According to r²SCAN+rVV10, triclinic C10H15NO2 (P-1, No. 2) has an average volume per atom of 8.3 Å³ per atom. At the r²SCAN+U level, monoclinic CaFeSbO5 (C2/c, No. 15) shows a ΔE to next VB (same spin) of 0.04 eV.